DFT results

* MoTiCN (R3m), at p = 7.5 GPa: HSE06 hybrid DFT lowest optical phonon at the zone centre (negative if imaginary) 181.3 cm⁻¹